DFT results

Compound & Space group & System & Method & Remark & Result \\
\hline
intermetallic PuAl3 & Pm-3m & Al_i^0, supercell of 32 atoms & r2SCAN & - & density of states within about 0.4 eV of the Fermi level 0.909 states/eV per atom; net spin moment of the cell 0.000 μB; largest spin moment on one atom 5.172 μB \\
strontium bismuth arsenide SrBiAs & Cmcm & As_Bi^0, supercell of 30 atoms & r2SCAN & doubtful: the cells may differ in a second way, such as a distortion that only some of them made, so their differences needn't come from the stated change & density of states within about 0.4 eV of the Fermi level 0.337 states/eV per atom \\
intermetallic Nb2TaMo3W3 & Cm & - & HSE06 & - & density of states within about 0.4 eV of the Fermi level 0.394 states/eV per atom \\
lead oxide PbO2 & Pnma & Co_Pb, site fraction 1/8 & r²SCAN+rVV10 & - & density of states within about 0.4 eV of the Fermi level 0.108 states/eV per atom; spin polarisation near the Fermi level -63.73 %; net spin moment of the cell 1.085 μB; largest spin moment on one atom 0.770 μB \\
Ca3Ag2Ga & P4/mmm & La substituting for Ca (next to 8 Ag), 3.7% La & r2SCAN & - & density of states within about 0.4 eV of the Fermi level 0.589 states/eV per atom \\
intermetallic Zr2Co & I4/mcm & Hf_Zr, site fraction 1/16 & r2SCAN & - & density of states within about 0.4 eV of the Fermi level 1.023 states/eV per atom \\
Pt2Ni2GeSi & P4mm & - & mBEEF & - & density of states within about 0.4 eV of the Fermi level 0.197 states/eV per atom \\
InGaB2P4 & Amm2 & Hf_In, site fraction 1/4 & PBEsol & - & density of states within about 0.4 eV of the Fermi level 0.152 states/eV per atom \\
intermetallic CoPd2Al3 & P4/mmm & Ru_Co, site fraction 1/4 & r2SCAN & - & density of states within about 0.4 eV of the Fermi level 0.329 states/eV per atom; spin polarisation near the Fermi level 3.75 %; largest spin moment on one atom 0.899 μB \\
copper zinc aluminum telluride Cu2ZnAlTe4 & I-42m & V_Cu^0, supercell of 32 atoms & HSE06 & - & density of states within about 0.4 eV of the Fermi level 0.458 states/eV per atom \\
intermetallic LaRhPd2Al4 & R-3m & V_La^0, supercell of 32 atoms & r2SCAN & - & density of states within about 0.4 eV of the Fermi level 0.423 states/eV per atom \\
Ge6Si5C3 & Cm & V_Ge^0 (site 6 of 6), supercell of 28 atoms & GFN1-xTB (tight binding) & - & density of states within about 0.4 eV of the Fermi level 0.205 states/eV per atom \\
calcium magnesium nitride Ca3MgN & Pm-3m & Pb_Mg, site fraction 1/8 & PBEsol & - & density of states within about 0.4 eV of the Fermi level 0.666 states/eV per atom \\
intermetallic Mg4Pd2Sn5 & P2/m & Mg_i^0, supercell of 33 atoms & revTPSS & - & density of states within about 0.4 eV of the Fermi level 0.390 states/eV per atom \\
strontium hafnium platinum germanide Sr2HfPt4Ge3 & C222 & - & HSE06 & - & density of states within about 0.4 eV of the Fermi level 0.407 states/eV per atom \\
cobalt silver antimonide CoAgSb2 & P-3m1 & - & r²SCAN+rVV10 & - & density of states within about 0.4 eV of the Fermi level 0.601 states/eV per atom \\